First-principles data

When ordered LaSb₀.₅As₀.₂₅P₀.₂₅ (No. 10) is calculated with r2SCAN+rVV10, the P 3p-band center vs. EF (occupied states) is -1.90 eV. When Y2CrCoSi2C (Cm) is calculated with r²SCAN, the Si 3p-band center vs. EF (occupied states) is -3.10 eV, the occupation n_2p per C atom is 3.2 and the C 2p-band center vs. EF (occupied states) is -3.58 eV. When GaFe₂YC (No. 63) is calculated with r²SCAN, the Ga 4p-band center vs. EF (occupied states) is -2.84 eV, the occupation n_2p per C atom is 3.3 and the C 2p-band center vs. EF (occupied states) is -3.22 eV. We ran r2SCAN+rVV10 on GeTeSe (C2/m) and found that its Te 5p-band center vs. EF (occupied states) is -3.20 eV, its occupation n_4p per Se atom is 4.4 and its Se 4p-band center vs. EF (occupied states) is -3.53 eV. When Bi₆In₂Sr₅ (No. 55) is calculated with r2SCAN+rVV10, the Bi 6p-band center vs. EF (occupied states) is -2.00 eV. When YMg2CBi (P4/mmm) is calculated with r²SCAN, the Bi 6p-band center vs. EF (occupied states) is -2.86 eV. When SnBa₂SbSe₅ (No. 36) is calculated with r2SCAN+rVV10, the Sb 5s-band center vs. EF (occupied states) is -9.19 eV, the occupation n_5p per Sb atom is 2.5, the occupation n_4p per Se atom is 4.9 and the Se 4p-band center vs. EF (occupied states) is -3.18 eV. We ran r2SCAN+rVV10 on Y₆Sb₂PTe₃ (No. 12) and found that its P 3p-band center vs. EF (occupied states) is -3.46 eV, its occupation n_5s per Te atom is 1.6, its Te 5s-band center vs. EF (occupied states) is -12.47 eV, its occupation n_5p per Te atom is 4.6 and its Te 5p-band center vs. EF (occupied states) is -4.11 eV. We ran r2SCAN+rVV10 on MnCuTlTe₂Se (No. 11) and found that its Mn 3d-band center vs. EF (occupied states) is -3.40 eV, its occupation n_5s per Te atom is 1.8, its Te 5s-band center vs. EF (occupied states) is -11.33 eV, its occupation n_5p per Te atom is 4.5, its Te 5p-band center vs. EF (occupied states) is -2.77 eV and its occupation n_4p per Se atom is 4.6. We ran r2SCAN+rVV10 on Y₆SbTe₂Se₃ (No. 12) and found that its Te 5s-band center vs. EF (occupied states) is -12.70 eV, its occupation n_5p per Te atom is 4.6, its Te 5p-band center vs. EF (occupied states) is -4.31 eV, its occupation n_4p per Se atom is 4.6 and its Se 4p-band center vs. EF (occupied states) is -5.32 eV. We ran r²SCAN on Ba3Ge2Bi (Pmc21) and found that its Bi 6s-band center vs. EF (occupied states) is -10.03 eV, its occupation n_6p per Bi atom is 4.6 and its Bi 6p-band center vs. EF (occupied states) is -1.43 eV. When MnLaBaSe₄ (No. 63) is calculated with r2SCAN+rVV10, the Mn 3d-band center vs. EF (occupied states) is -3.62 eV, the occupation n_4p per Se atom is 4.9 and the Se 4p-band center vs. EF (occupied states) is -2.58 eV. When Bi4As3S (Pm) is calculated with r2SCAN+rVV10, the As 4p-band center vs. EF (occupied states) is -3.33 eV, the occupation n_3p per S atom is 4.6 and the S 3p-band center vs. EF (occupied states) is -3.99 eV. When Hf₄GeAs₇ (No. 6) is calculated with r²SCAN, the As 4s-band center vs. EF (occupied states) is -11.11 eV, the occupation n_4p per As atom is 3.5 and the As 4p-band center vs. EF (occupied states) is -3.44 eV. We ran r2SCAN+rVV10 on PtLa₈P₃Te₄ (No. 166) and found that its P 3p-band center vs. EF (occupied states) is -2.55 eV, its occupation n_5s per Te atom is 1.6, its Te 5s-band center vs. EF (occupied states) is -11.75 eV, its occupation n_5p per Te atom is 4.4 and its Te 5p-band center vs. EF (occupied states) is -3.44 eV. When Rb2SrInSb2 (Ibam) is calculated with r2SCAN+rVV10, the Sb 5s-band center vs. EF (occupied states) is -9.24 eV, the occupation n_5p per Sb atom is 4.3 and the Sb 5p-band center vs. EF (occupied states) is -2.20 eV. We ran r²SCAN on TaInSe₂ (No. 187) and found that its Se 4p-band center vs. EF (occupied states) is -3.58 eV. We ran r2SCAN+rVV10 on BiCa₂As₂ (No. 127) and found that its As 4p-band center vs. EF (occupied states) is -1.73 eV. When ZrAgBa₂S₅ (No. 36) is calculated with r2SCAN+rVV10, the S 3p-band center vs. EF (occupied states) is -2.14 eV. We ran r²SCAN on ScYPTe (No. 160) and found that its Te 5s-band center vs. EF (occupied states) is -11.90 eV, its occupation n_5p per Te atom is 4.6 and its Te 5p-band center vs. EF (occupied states) is -3.49 eV. We ran r2SCAN+rVV10 on Bi₃SnY₄ (No. 221) and found that its Bi 6s-band center vs. EF (occupied states) is -10.49 eV, its occupation n_6p per Bi atom is 3.8 and its Bi 6p-band center vs. EF (occupied states) is -1.94 eV. When Bi₄In₅Mg₂ (No. 10) is calculated with r2SCAN+rVV10, the Bi 6p-band center vs. EF (occupied states) is -2.71 eV. When Th₂RbSe₆ (No. 71) is calculated with r2SCAN+rVV10, the Se 4p-band center vs. EF (occupied states) is -2.77 eV. When Bi₄Eu₃Li₄ (No. 71) is calculated with r2SCAN+rVV10, the Bi 6p-band center vs. EF (occupied states) is -2.13 eV.